N diffusion in bulk bcc W by DFT-PBEsol (remark: the same calculation in r2SCAN missed its lab check) -> migration barrier of interstitial N 0.76 eV